Relaxed structures from a DFT study of Zn on Si's site near the interface of amorphous SiO2 on amorphous InGaZnO4

They can include metastable forms and reference structures, such as a clean host or a free molecule. Learned potentials proposed many of the starting structures, and made any amorphous part.

A periodic cell (Ga40In40O300Si69Zn41, charge -2), relaxed in HSE06:
490
Lattice="11 11 0 -11 11 0 0 0 26.3236" pbc="T T T"
O -4.183 4.538 0.03
Zn -5.228 13.963 0.001
Si -1.345 10.044 0.096
O -6.675 10.11 0.146
O 7.623 10.082 0.137
Si 9.279 10.039 0.185
O -0.89 11.534 0.3
O 6.632 12.893 0.388
Zn -1.982 13.075 0.417
O -2.97 9.835 0.548
O 4.559 14.781 0.518
Zn 0.395 16.735 0.506
O 1.551 18.386 0.536
O 1.825 2.268 0.574
Zn 0.359 5.891 0.569
O 1.67 7.391 0.555
O -9.32 10.231 0.617
O 9.796 11.549 0.594
Zn 8.68 13.159 0.56
O -4.108 15.619 0.617
Ga 6.193 11.139 0.701
O 2.111 13.429 0.656
In -5.674 5.851 0.84
O 2.145 10.353 0.823
O -3.882 12.725 0.777
O -1.447 17.182 0.843
O -6.71 14.975 0.855
In 5.255 5.832 1.038
O -1.534 6.161 0.992
O -4.5 7.558 1.014
O -0.641 8.965 1.093
O 6.517 7.617 1.183
O -1.096 20.01 1.252
In 0.694 0.787 1.567
In -2.489 7.848 1.581
Zn 2.643 3.647 1.737
Ga -3.511 11.264 1.725
Ga 1.095 8.695 1.919
O -1.756 14.399 1.857
Zn 2.97 14.859 1.913
Ga 0.922 19.663 1.893
In -2.547 18.374 1.997
O -2.032 3.231 2.137
O 0.917 4.699 2.096
Zn -6.7 9.937 2.113
O 1.116 15.733 2.13
In 1.897 11.973 2.152
Zn -3.547 14.89 2.383
O 6.031 10.804 2.476
O 4.325 16.492 2.64
O -4.924 10.561 2.661
O -8.209 8.693 2.753
Zn 4.662 9.374 2.759
Ga -0.256 14.609 2.792
Ga -0.424 3.648 2.869
O 4.509 5.782 2.938
O 2.83 8.517 2.899
O 0.225 7.468 3.149
O 0.778 10.25 3.129
O 0.061 18.486 3.117
O 0.67 21.271 3.1
O 0.351 2.014 3.193
O -2.337 11.405 3.159
O 5.939 13.85 3.17
O 0.464 13.009 3.281
O -5.038 13.968 3.288
O 3.515 10.972 3.36
O -7.449 11.29 3.359
O 3.093 13.55 3.412
O -3.391 16.749 3.436
O -2.821 8.341 3.534
Zn 7.795 13.548 3.491
O 8.199 8.636 3.647
O 3.042 3.273 3.661
Ga -6.322 15.171 3.737
Zn 3.708 18.19 3.675
Zn 0.967 5.824 3.806
Zn 7.441 10.366 3.815
Ga 5.496 15.536 3.758
Zn 0.873 16.885 3.829
O -3.962 5.497 3.913
Zn 3.694 7.128 4.007
Ga -8.692 10.122 4.048
In -5.618 12.103 4.029
In 5.007 12.236 4.035
Ga 2.248 9.915 4.199
Zn -3.39 10.068 4.16
O 8.575 11.907 4.206
In -0.573 11.557 4.339
O 5.246 8.313 4.391
O -0.556 15.509 4.441
O -0.618 4.526 4.521
O -5.831 8.09 4.544
Zn 6.916 7.351 4.647
In -0.366 0.677 4.686
Zn -4.128 7.297 4.744
In -1.038 8.048 4.658
In -1.034 19.194 4.742
O 2.459 17.22 4.873
O 2.378 6.163 5.069
Ga -8.364 13.219 5.099
Ga 2.446 13.161 5.113
In -2.529 15.952 5.203
O 6.247 10.996 5.287
In -2.578 4.918 5.404
O -4.361 11.143 5.388
O 1.601 11.522 5.387
O -9.294 11.649 5.351
O 4.729 15.526 5.438
O -1.231 9.927 5.472
O -6.227 15.697 5.529
O -8.441 9.118 5.61
O 7.288 14.161 5.607
O 2.532 9.021 5.741
O -0.496 20.884 5.719
O -2.429 6.926 5.822
O -6.689 12.804 5.785
O -3.688 14.346 5.793
O -2.444 17.955 5.781
O 4.125 12.799 5.889
Zn 5.246 9.38 6.055
O -1.036 12.82 6.068
O 0.176 18.049 6.08
O 0.125 7.231 6.211
Zn -6.16 8.947 6.175
Zn -0.179 14.605 6.238
O 1.834 14.562 6.219
Ga 3.12 16.006 6.221
O -0.916 1.904 6.324
In 7.896 12.242 6.348
O 1.902 3.511 6.351
Zn -0.092 3.676 6.374
Ga 3.149 4.976 6.389
Ga 1.887 18.576 6.414
In -3.092 12.404 6.479
Ga 1.869 7.527 6.583
Ga 5.651 14.577 6.758
Ga -5.283 14.684 6.783
O 6.243 8.007 7.104
O -4.745 7.969 7.186
In -9.018 10.522 7.203
O -1.538 15.799 7.243
O -1.537 4.817 7.32
In 2.013 10.505 7.257
Zn -1.122 9.931 7.412
O 2.987 17.43 7.373
O 2.941 6.381 7.542
Ga -1.061 6.706 7.533
O -6.724 10.155 7.545
O 8.181 10.557 7.533
Ga -6.466 11.984 7.544
Ga -0.982 17.619 7.471
O 4.263 10.181 7.557
Ga 4.469 12.008 7.629
O 6.082 12.887 7.6
Zn -0.947 20.837 7.596
O -4.4 4.918 7.706
O -4.919 12.947 7.665
O -2.958 10.724 7.848
O -7.002 14.897 7.916
O 3.967 14.912 7.883
O -4.46 16.01 7.859
Ga 7.571 8.871 7.966
Ga -3.522 8.978 8.046
O -8.213 12.252 8.123
O 1.61 19.656 8.136
O 2.717 12.258 8.23
Zn -0.664 1.669 8.347
O -1.814 8.238 8.262
O 1.652 8.675 8.276
O 0.226 10.976 8.268
Zn -0.643 12.667 8.293
O -1.742 19.127 8.253
Ga 2.384 3.002 8.412
O -10.675 11.011 8.441
Ga 2.379 14.036 8.43
Zn -5.199 6.637 8.519
Zn 5.731 6.707 8.503
O 8.458 13.233 8.458
O -2.466 13.312 8.452
Ga -3.029 4.034 8.618
Ga -3.011 15.098 8.585
O 0.545 14.242 8.719
O 0.549 3.265 8.753
O 0.312 6.234 8.82
O 0.386 17.159 8.756
In 2.299 17.985 9.342
Ga -4.171 12.461 9.395
Ga 6.795 12.502 9.399
In 2.292 6.974 9.468
O -6.666 7.658 9.537
Ga -0.216 4.711 9.648
O 4.345 7.666 9.582
Ga -0.207 15.687 9.637
O 6.866 9.144 9.667
In -6.252 9.634 9.745
In 4.752 9.643 9.699
O -5.952 11.697 9.707
O 5.03 11.73 9.68
O -4.178 9.076 9.78
Zn -6.148 15.081 9.793
Zn 4.807 15.086 9.811
Zn 0.899 9.611 9.934
O 6.607 14.318 9.943
O -2.032 15.932 9.931
O -2.054 4.878 9.958
O -4.346 14.296 9.954
Zn 0.943 20.661 9.966
O -7.887 14.011 10.224
O 3.106 14.029 10.238
O -4.695 6.145 10.473
O -4.674 17.196 10.512
O 3.526 5.553 10.601
O 3.501 16.563 10.554
O -8.148 10.142 10.768
O 2.862 10.135 10.756
O -0.652 10.4 10.805
O 7.658 11.75 10.847
In 8.36 9.736 10.939
In -2.615 9.756 10.91
O 10.326 10.363 10.855
O -3.309 11.761 10.871
In -7.799 12.136 11.005
In 3.162 12.131 10.987
O 1.39 8.008 11.135
O 1.405 19 11.07
Ga -3.051 5.839 11.246
Ga -3.036 16.861 11.243
O 0.555 4.967 11.319
Ga -6.234 6.747 11.324
O 0.545 15.976 11.307
Ga 4.792 6.742 11.371
O -1.205 13.53 11.442
O -1.212 2.498 11.46
Zn 2.389 4.263 11.518
Zn 2.377 15.295 11.516
O -1.981 7.245 11.703
O -1.984 18.291 11.692
Ga -0.382 11.924 11.837
In -3.241 13.701 11.785
In 7.759 13.668 11.81
Ga -0.376 0.898 11.863
O 1.316 1.594 12.008
O 1.31 12.612 11.994
O -6.252 8.488 12.096
O 4.75 8.49 12.124
In 0.146 17.915 12.32
In 0.151 6.887 12.366
O -5.247 13.515 12.387
O 5.751 13.504 12.376
Zn -0.39 3.821 12.621
O -3.385 4.63 12.595
Zn -0.4 14.842 12.621
O -3.363 15.651 12.599
In -8.294 8.923 12.727
In 2.705 8.929 12.732
O -3.4 9.496 12.823
O 7.591 9.498 12.849
O 4.593 5.706 13.108
O -7.357 12.142 13.081
O 3.635 12.14 13.062
O 4.582 16.711 13.072
O 2.214 6.854 13.4
O -1.042 11.042 13.382
O 9.958 11.039 13.423
O 2.211 17.866 13.384
O 2.479 4.165 13.462
Zn -2.465 7.912 13.531
Ga -5.222 9.201 13.541
O 2.471 15.18 13.455
Zn -2.463 18.911 13.547
Ga 5.764 9.201 13.565
Si -5.85 12.546 13.565
Si 5.138 12.544 13.555
O -0.739 16.502 13.635
O -0.729 5.472 13.664
O -0.57 8.386 13.696
O -5.046 11.136 13.688
O 5.945 11.138 13.7
Zn -3.068 11.232 13.7
O -0.564 19.38 13.701
O -9.605 10.129 13.78
O 1.392 10.141 13.778
Zn 7.927 11.214 13.765
Si 3.138 5.617 13.907
In -5.005 15.224 13.905
In 5.973 15.229 13.895
Si 3.136 16.629 13.894
In 1.945 2.058 14.011
O -2.738 13.108 14.008
In 1.943 13.065 13.996
O 8.258 13.097 14.026
Si -0.148 9.88 14.137
O -0.107 2.677 14.167
O -0.105 13.683 14.158
Si -0.141 20.869 14.155
O -4.298 7.778 14.421
O 6.694 7.78 14.437
O -6.881 9.221 14.544
O 4.102 9.225 14.56
O -5.851 13.544 14.806
O 5.128 13.552 14.79
Si -1.498 2.535 14.991
Si -1.501 13.545 14.979
Si -1.209 5.437 15.203
Si -1.205 16.454 15.178
O -2.308 6.628 15.427
O -2.307 17.64 15.425
O -4.618 5.318 15.52
O 3.433 5.638 15.497
O -1.863 15.027 15.54
O -4.608 16.312 15.533
O 3.455 16.643 15.48
O -1.869 4.01 15.563
Si -3.953 6.735 15.629
Si -3.954 17.734 15.639
O -0.657 10.022 15.684
O -0.639 21.002 15.71
O -8.886 12.975 15.987
O 2.162 12.999 15.965
O 0.075 5.684 16.134
Si -6.904 9.684 16.107
Si 4.084 9.692 16.12
O 0.094 16.699 16.088
O -1.254 1.522 16.224
O -1.266 12.534 16.213
O -5.593 10.596 16.331
O 5.398 10.608 16.323
O -8.222 10.494 16.539
O 7.909 10.767 16.523
O 2.771 10.508 16.559
O -3.091 10.764 16.559
Si -1.486 10.998 16.662
Si 9.519 10.987 16.667
Si 3.619 5.115 17.02
Si 3.631 16.129 17.01
O -4.299 7.397 17.059
O 6.695 7.393 17.069
O -6.733 8.446 17.116
O 4.266 8.46 17.132
O -6.594 14.732 17.062
O 4.417 14.743 17.074
Si -8.506 11.978 17.16
Si 2.505 12.008 17.152
Si -4.478 11.183 17.317
Si 6.525 11.19 17.293
O 6.337 12.79 17.439
O -4.674 12.782 17.451
O 2.124 4.958 17.64
Si 0.604 5.497 17.633
O 2.131 15.994 17.62
Si 0.603 16.511 17.594
Si -5.688 7.493 17.887
Si 5.303 7.49 17.894
O 4.492 6.105 17.964
O -7.2 12.419 18.023
O 3.813 12.431 18.029
Si -6.03 13.533 17.959
Si 4.984 13.54 17.959
O 4.507 17.105 17.965
O -1.004 10.724 18.167
O 9.963 10.718 18.185
O -9.698 11.886 18.248
O 1.298 11.966 18.22
O 0.563 6.97 18.303
O 0.521 17.981 18.273
O -0.374 15.495 18.385
O -0.381 4.507 18.453
O -4.55 10.534 18.799
O 6.461 10.537 18.772
Si -0.049 11.704 19.033
Si -0.057 0.673 19.054
O -0.904 2.033 19.247
O -0.932 13.041 19.238
O -5.226 8.058 19.34
O 5.772 8.066 19.343
O -5.663 14.125 19.418
O 5.367 14.116 19.43
O 2.594 8.062 19.633
O 2.546 19.077 19.598
Si -0.667 3.546 19.718
Si 1.139 7.358 19.745
Si -0.64 14.557 19.674
Si 1.096 18.363 19.717
Si 5.867 9.587 19.93
Si -5.137 9.573 19.953
O -6.68 9.893 20.349
O 3.095 4.023 20.431
O 4.335 9.917 20.35
O 0.312 11.039 20.446
O 3.15 15.114 20.4
O 0.154 8.402 20.479
O -10.742 11.016 20.485
O 0.112 19.388 20.484
O -1.946 4.06 20.58
O 1.295 6.016 20.619
O 0.7 14.469 20.564
O -1.85 15.144 20.573
O 1.26 17.013 20.573
O 0.619 3.504 20.682
Si -6.32 14.852 20.685
Si 4.71 14.863 20.683
O 5.235 5.369 20.877
Si -7.713 8.773 20.865
Si 3.317 8.79 20.892
Si 1.754 15.561 21.046
O 5.345 16.333 20.95
Si 1.746 4.551 21.106
O -4.303 9.71 21.317
Si 0.6 9.723 21.316
O 6.719 9.771 21.279
Si 0.571 20.693 21.339
O -7.032 7.58 21.733
O -8.86 9.537 21.707
O 2.163 9.564 21.715
O 4.016 7.634 21.791
O -6.074 14.003 22.014
O 4.878 13.952 22.009
Si -6.028 6.378 22.131
Si 4.981 6.374 22.112
Si -2.206 14.972 22.149
Si -2.286 4.002 22.159
O -3.476 14.021 22.311
O 7.449 14.049 22.446
O 6.421 6.966 22.488
O -4.65 7.039 22.587
O 1.866 15.63 22.643
O 1.885 4.637 22.703
O -0.211 9.818 22.678
O -4.929 11.854 22.739
O -0.208 20.764 22.727
O -2.575 5.466 22.776
O -2.174 8.062 22.822
Si -4.256 10.41 22.805
Si 6.751 10.359 22.806
O -2.49 16.419 22.844
O -0.976 3.48 22.941
O 6.062 11.822 22.89
O -0.86 14.445 22.88
Si 6.055 13.422 22.976
Si -4.871 13.458 22.979
O -2.164 19.031 23.004
O -2.673 10.621 23.125
O 8.33 10.609 23.116
Si -3.195 6.891 23.242
O 4.321 5.499 23.33
O 4.288 16.493 23.328
Si -3.186 17.809 23.259
Si -1.591 9.467 23.394
Si 9.413 9.474 23.471
Si 2.901 4.946 23.908
O 6.104 9.368 23.874
O -4.915 9.485 23.942
Si 2.848 15.948 23.865
Si -0.558 3.444 24.499
O -5.062 13.913 24.461
O 5.755 13.907 24.496
Si -0.502 14.457 24.462
O 0.588 2.313 24.632
O 2.329 6.223 24.745
O 0.641 13.335 24.736
O 2.921 14.567 24.714
O 2.25 17.193 24.716
O 2.902 3.539 24.758
O -3.344 6.856 24.844
O -8.404 8.93 24.916
O -3.506 17.739 24.854
O 2.777 9.009 25.041
O -1.249 9.368 24.957
O -8.285 11.739 25
O -1.258 20.543 25.045
O 2.849 11.819 25.053
O -0.162 15.886 25.134
O -0.217 4.896 25.168
O -1.96 14.157 25.153
Si 2.074 2.23 25.282
O -1.962 3.129 25.288
Si 2.136 13.279 25.362
In 6.175 8.378 25.618
Si 2.644 18.46 25.637
In -2.348 5.254 25.7
Si 2.77 7.489 25.667
In -5.098 8.749 25.768
Si -8.161 10.3 25.786
Si 3.109 10.403 25.846
In -2.465 16.097 25.8
O -6.787 7.237 26.049
O 4.334 7.243 26.061
Si 5.873 14.226 26.076
O 4.714 10.306 26.289
